the first transition state in the aqueous oxidation of the Si-Si bond of SiH(SiH3)2-SiH3 (a cluster model of silicon) by HO2⁻, 3 further explicit waters, etchant at 1 mol/L, multistep oxidation; at this point: Si-O forms
functional: B3LYP-D4/C-PCM
Si-Si distance (bond to the leaving group): 2.343 Å
magnitude of the imaginary frequency: 62 cm-1

the reaction Ni(CH2CHCH2)(CH2CCH2)* → Ni(CH2CHCH2)* + CH2CCH2* on NiSi2(111)
functional: non-spin-polarized r2SCAN+rVV10//rev-vdW-DF2 in VASP
remark: the same calculation in rev-vdW-DF2 missed its lab check; these minima needn't be the lowest
forward barrier from the local minimum just before the transition state: 0.025 eV
reverse barrier from the local minimum just after the transition state: 1.101 eV

Al7BN8 (space group Cm), interstitial As, an ordered alloy
functional: r2SCAN with HSE06 band edges
remark: a lower state may be missing
zero phonon line (electron capture at charge +2): 2.57 eV
relaxation energy (electron capture at charge +2): 0.90 eV
mean phonon energy (electron capture at charge +2): 88 meV
classical barrier to nonradiative capture (electron capture at charge +2): 0.77 eV
emission width at 300 K (electron capture at charge +2): 0.69 eV

3C-SiC (space group F-43m), Pd migration by the interstitial mechanism, path: the lowest for long-range travel, charge 0
functional: r2SCAN
remark: a rival form or path lies close; not checked against measurements
lowest principal value of the saddle's elastic dipole less the ground state's orientation average (positive if it expands the crystal): -8.2 eV
middle principal value of the saddle's elastic dipole less the ground state's orientation average (positive if it expands the crystal): -2.0 eV
highest principal value of the saddle's elastic dipole less the ground state's orientation average (positive if it expands the crystal): 22.4 eV

CHOH adsorbate on Ru(0001) precovered with ethylcyclopentadienyl at an areal density of 1.9 nm⁻², slab area 1.59 × 10⁻¹⁴ cm² per cell
functional: rev-vdW-DF2
remark: this method missed its lab check on clean surfaces; an adsorbed state may be short-lived; the clean surface's cell may differ in width
change in adsorption energy from the clean surface (positive if weaker): 0.10 eV

fcc copper (111) junction with a 3-atomic-plane Ta-terminated rock-salt TaN(111) liner, films in order from the bottom, supercell of 13/9/13 surface cells, strained ≤ 1.5% to match, close-packed rows of each film at 14° then 14° to those of the film below, lower and upper leads as twin variants
functional: r2SCAN + Landauer transport
remark: this method missed its lab check on sharp joins of pure metals; an idealized interface
specific resistance: 0.995 fΩ m²
mean electron reflection probability: 52.6 %
Landauer conductance per area: 0.5280 ×10¹⁵ S/m²

Ir<sub>2</sub>Si (space group No. 62)
functional: optB88-vdW//rev-vdW-DF2
energy of formation: -0.4 eV per atom

CuAu-I ordered InGaAs2 (space group P-4m2), As on In's site, net spin 0 μB at charge +2 and 1 μB at charge +1
functional: HSE06
remark: such values missed their lab check
relaxation energy (charge +2, from the geometry of charge +1): 0.17 eV
Huang Rhys factor (charge +2, from the geometry of charge +1): 9.5
effective phonon energy (charge +2, along the +2/+1 configuration coordinate): 17 meV
relaxation energy (charge +1, from the geometry of charge +2): 0.17 eV
Huang Rhys factor (charge +1, from the geometry of charge +2): 9.8
effective phonon energy (charge +1, along the +2/+1 configuration coordinate): 17 meV

amorphous SiO<sub>2</sub> with 4.1×10¹⁴ OH/cm², reaction [C5H13O2Si]* + Ru(chd)(CO)3 → [C5H13O2Si]Ru(chd)(CO)2* + CO (Ru(chd)(CO)3 = tricarbonyl(1,3-cyclohexadiene)ruthenium) at a full inhibitor layer of trimethoxy(propyl)silane (bound by Si(nPr)(OMe)3 + H* → SiC5H13O2* + CH4O; 2.8 per nm²), 1.45 nm² of surface per supercell
functional: HSE06-D3(BJ)//r2SCAN+rVV10
remark: not checked against measurements; one patch of a glass that a learned potential made; the slab has a lower form
reaction energy (from the separated reactants to the adsorbed products): 1.11 eV
reaction energy (from the separated reactants to the separated products): 1.23 eV

a 3-atom Rh cluster on TiN(111), with a full layer of O in the places of the next N, and H on one O in three, unreacted with the surface
functional: RPBE
remark: the same calculation in r2SCAN+rVV10 missed its lab check; rests on an intact structure that is metastable against reacting with the surface; its magnetic state differs between methods; an idealized termination
energy of the heaped or upright form less the flat-lying form: -0.91 eV

C14 Laves phase Na<sub>2</sub>Ba, geometry optimized at the r²SCAN level
functional: r2SCAN + SOC + Boltzmann transport with a constant mean free path
remark: the same calculation in r2SCAN missed its lab check; a lower, magnetic state may exist
apparent carrier density from the size of the mean Hall coefficient at 295 K: 0.549 ×10²² cm⁻³
Hall mobility at 295 K per nm of mean free path: 2.95 cm²/(V s)

non-crystalline In<sub>2</sub>O<sub>3</sub>, O atom (bonded to 4 In; 3.60 Å from the defect) at interstitial H (charge +1; as a hydroxyl; nearest metals In at 2.5 Å, In at 2.5 Å, In at 2.7 Å, In at 2.8 Å and In at 2.9 Å)
functional: r2SCAN
remark: not checked against measurements; a learned potential made the glass; without the cell's charged background, about 0.2 eV higher per unit of positive charge; with the core hole its sign may differ
initial-state O 1s binding-energy shift (relative to its element's mean in the defect-free film): -0.02 eV
initial-state O 1s binding-energy shift (relative to the same atom without the defect): 0.13 eV

MgO (space group Fm-3m), interstitial H, charge +1, no free-carrier scattering, 1e20 defects/cm³
functional: HSE06 (partly with r2SCAN force constants) + T-matrix and Boltzmann transport
remark: the same calculation in r2SCAN missed its lab check on dopants that give free carriers; the defect's scattering is probably a little low
mean phonon-defect scattering rate (2 THz): 1.5 ns⁻¹
mean phonon-defect scattering rate (3 THz): 9.2 ns⁻¹
mean phonon-defect scattering rate (4 THz): 35 ns⁻¹
mean phonon-defect scattering rate (6 THz): 120 ns⁻¹
mean phonon-defect scattering rate (8 THz): 90 ns⁻¹
mean phonon-defect scattering rate (12 THz): 120 ns⁻¹

cyclic C(O)CH<sub>2</sub>CHCHCHCHCHCH adsorbed on the Cu(111) surface
functional: rev-vdW-DF2
zero-point energy change on adsorption: -0.05 eV
net Bader charge on the adsorbate: -0.80 e
work function change on adsorption (one adsorbate per 0.9 nm²): -0.97 eV
highest harmonic wavenumber of the adsorbate: 3049 cm-1

H-adsorbed monolayer MoS<sub>2</sub> at a coverage of 11.5 H nm⁻², reaction H(g) → H(surface), periodic surface cell, 1.40 nm² in area
functional: RPBE//r2SCAN+rVV10
remark: not checked against measurements; a rebuilt layer, which a real surface needn't reach
mean reaction energy (from zero up to this coverage): -1.32 eV

beta-ZrF<sub>4</sub> (100), reaction Zr(hfac)2* + F* + Hhfac(g) → Zr(hfac)3* + HF(g) at a top Zr atom (originally bonded to 6 F), periodic surface cell, 1.54 nm² in area
functional: RPBE//r2SCAN+rVV10
remark: not checked against measurements; a state may be metastable; crowded by its periodic images
reaction energy of the ligand's uptake: 2.66 eV

gas-phase dissociation InMe(iPr)⁻ → InMe⁻ + iPr
functional: ωB97M-V//ωB97X-D3(BJ)
remark: not checked against measurements
dissociation energy at 0 K: 1.88 eV

YPtAs (space group No. 194), geometry optimized at the r²SCAN level
functional: HSE06 + Boltzmann transport with a constant mean free path
remark: the same calculation in r2SCAN missed its lab check; so anisotropic that a polycrystal's value can lie far from the mean
ordinary weak-field Hall coefficient at 295 K (negative if electron-like) (field along a): -10.9 ×10⁻¹⁰ m³/C
ordinary weak-field Hall coefficient at 295 K (negative if electron-like) (field along c): 25.6 ×10⁻¹⁰ m³/C
ordinary weak-field Hall coefficient at 295 K (negative if electron-like) (averaged over directions): 1.29 ×10⁻¹⁰ m³/C

substitutional Si on the Al site at the Σ3 (111)[1-10] symmetric tilt grain boundary of CsCl-type RhAl, one solute per 0.61 nm² of GB, occupying the Al site that is most compressed
functional: r2SCAN
remark: not checked against measurements
segregation energy from a substitutional site in bulk RhAl (negative if bound): -0.12 eV

bare (010) face of beta-Ga<sub>2</sub>O<sub>3</sub>, Cl atom (in Cl3Hf; bonded to Hf) of the adsorbed product of the step HfCl4 → HfCl3* + Cl*, areal coverage of 0.73 per square nanometer
functional: r2SCAN ΔSCF on r2SCAN+rVV10 geometries
remark: not checked against measurements; the surface is metastable, as it has a lower form; the product may have lower forms
core-level Cl 2p3/2 binding-energy shift (relative to Cl bonded to Hf in gaseous HfCl4): -0.91 eV
initial-state part of the Cl 2p3/2 shift (relative to Cl bonded to Hf in gaseous HfCl4): 0.01 eV
final-state (screening) part of the Cl 2p3/2 shift (relative to Cl bonded to Hf in gaseous HfCl4): -0.92 eV

Zr-doped SrTiO<sub>3</sub> perovskite (1 Zr replacing Ti per 4 f.u.), (001) layer biaxially strained by +3%, P1 space group, pseudocubic a axis no longer than b
functional: PBEsol
remark: the same calculation in r2SCAN+rVV10 missed its lab check; for one orientation of the dopants; the cell is polar, so this may be a frozen ferroelectric's response; r2SCAN+rVV10 missed a lab check of how strain shifts anatase's soft mode; omits the quantum motion that keeps real SrTiO3 non-polar
soft-mode frequency along a: 72 cm-1
soft-mode frequency along b: 62 cm-1
soft-mode frequency along c: 42 cm-1
soft-mode share of the ionic permittivity along a: 0.20
soft-mode share of the ionic permittivity along b: 0.11
soft-mode share of the ionic permittivity along c: 0.15

gas-phase dissociative electron attachment e⁻ + HfCl(NMe2) → Hf(NMe2) + Cl⁻
functional: r2SCAN-D4//ωB97X-D3(BJ)
remark: not checked against measurements; the spin-orbit correction may lower a closed shell slightly too much
thermochemical threshold energy at 0 K: 1.77 eV

the gas-phase reaction GaCl2(NHEt) → GaCl2 + NHEt
functional: PBE0-D3(BJ)
remark: not checked against measurements
bond dissociation enthalpy at 298 K: 319.8 kJ/mol
reaction entropy at 298 K and 1 bar: 174 J/(mol K)

gas-phase ligand exchange Ir(acac)(cod) + AlH3 → IrH(cod) + AlH2(acac), acac: acetylacetonate, cod: 1,5-cyclooctadiene
functional: ωB97M-V//ωB97X-D3(BJ)
Eckart tunneling factor at the highest transition state (100 °C): 1
Eckart tunneling factor at the highest transition state (200 °C): 1
Eckart tunneling factor at the highest transition state (300 °C): 1
Eckart tunneling factor at the highest transition state (400 °C): 1